With PET-MAD-S 1.6 (machine-learned potential), we obtain for In2Ga2PAs3 [No. 156] (under 2 GPa) (remark: without LO-TO splitting) a highest phonon wavenumber at q = 0 (without LO–TO splitting) of 335 1/cm.

With PET-OMat-S (machine-learned potential), we obtain for TaMo7 [No. 123] (remark: without LO-TO splitting) a highest phonon wavenumber at q = 0 (without LO–TO splitting) of 249 1/cm.

With DFT (PBEsol), we obtain for CoNi3Pd2 [No. 10] (remark: without LO-TO splitting) a highest phonon wavenumber at q = 0 (without LO–TO splitting) of 277 1/cm.

Calculations on BeHgMg2S4 [No. 160] with DFT (PBEsol) (remark: without LO-TO splitting) yield a highest phonon wavenumber at q = 0 (without LO–TO splitting) of 592 1/cm.

With HSE06 hybrid DFT, we obtain for CaAuLi [Imm2] (at 3 GPa) (remark: without LO-TO splitting) a highest phonon wavenumber at q = 0 (without LO–TO splitting) of 389 1/cm.

With r2SCAN meta-GGA, we obtain for M'-GdTaO4 (applied [010]–[100] shear of +3%) (remark: without LO-TO splitting) a highest phonon wavenumber at q = 0 (without LO–TO splitting) of 809 1/cm.

With DFT (PBEsol), we obtain for MoAl4 [No. 87] (remark: without LO-TO splitting) a highest phonon wavenumber at q = 0 (without LO–TO splitting) of 376 1/cm.

Calculations on Lu2SiO5 [No. 15] with DFT (PBEsol) (remark: without LO-TO splitting) yield a highest phonon wavenumber at q = 0 (without LO–TO splitting) of 797 1/cm.

With r2SCAN meta-GGA, we obtain for IrBiSe [No. 198] (remark: without LO-TO splitting) a highest phonon wavenumber at q = 0 (without LO–TO splitting) of 213 1/cm.

Calculations on BVO4 [No. 82] with PET-OMat-S (machine-learned potential) (remark: without LO-TO splitting) yield a highest phonon wavenumber at q = 0 (without LO–TO splitting) of 1031 1/cm.

With DFT (PBEsol), we obtain for NiAs-type IrSn (under biaxial strain of +1.5% in the (11-20) plane) (remark: without LO-TO splitting) a highest phonon wavenumber at q = 0 (without LO–TO splitting) of 174 1/cm.

With MACE-MPA-0 (machine-learned potential), we obtain for LiSc2TaO6 [No. 14] (remark: without LO-TO splitting) a highest phonon wavenumber at q = 0 (without LO–TO splitting) of 749 1/cm.

Calculations on Al6P5As [No. 25] with r2SCAN meta-GGA (remark: without LO-TO splitting) yield a highest phonon wavenumber at q = 0 (without LO–TO splitting) of 465 1/cm.

Calculations on CuAlGe [No. 216] with DFT-LDA (remark: without LO-TO splitting) yield a highest phonon wavenumber at q = 0 (without LO–TO splitting) of 281 1/cm.

With r2SCAN meta-GGA, we obtain for Hf2VSi2Ge [No. 65] (fixed Ti2VSi2Ge cell) (remark: without LO-TO splitting) a highest phonon wavenumber at q = 0 (without LO–TO splitting) of 437 1/cm.

Calculations on CaY2Au3 [P4/mmm] with DFT (PBEsol) (remark: without LO-TO splitting) yield a highest phonon wavenumber at q = 0 (without LO–TO splitting) of 187 1/cm.

With optB86b-vdW+U, we obtain for NiO2 [P63mc] (remark: without LO-TO splitting) a highest phonon wavenumber at q = 0 (without LO–TO splitting) of 668 1/cm.

With PET-OMat-S (machine-learned potential), we obtain for Cs2Ag2ThS4 [C2/m] (remark: without LO-TO splitting) a highest phonon wavenumber at q = 0 (without LO–TO splitting) of 275 1/cm.

Calculations on YPtAu2 [P4/mmm] with PET-OMAD-S (machine-learned potential) (remark: without LO-TO splitting) yield a highest phonon wavenumber at q = 0 (without LO–TO splitting) of 183 1/cm.

Calculations on Ti2NbTe2 [No. 139] (fixed Hf2NbTe2 cell) with HSE06+D3(BJ) (remark: without LO-TO splitting) yield a highest phonon wavenumber at q = 0 (without LO–TO splitting) of 273 1/cm.

Calculations on YGaAl2N4 [No. 25] (under uniaxial strain of +2.4% in the [010] direction) with MACE-MPA-0+D3(BJ) (machine-learned potential) (remark: without LO-TO splitting) yield a highest phonon wavenumber at q = 0 (without LO–TO splitting) of 687 1/cm.

With r2SCAN+D3(BJ), we obtain for In2Se2BrI [No. 8] (remark: without LO-TO splitting) a highest phonon wavenumber at q = 0 (without LO–TO splitting) of 244 1/cm.

With DFT (PBEsol), we obtain for InGaPSb [No. 25] (remark: without LO-TO splitting) a highest phonon wavenumber at q = 0 (without LO–TO splitting) of 309 1/cm.

With HSE06+D3(BJ), we obtain for CdSbSe3 [No. 148] (remark: without LO-TO splitting) a highest phonon wavenumber at q = 0 (without LO–TO splitting) of 271 1/cm.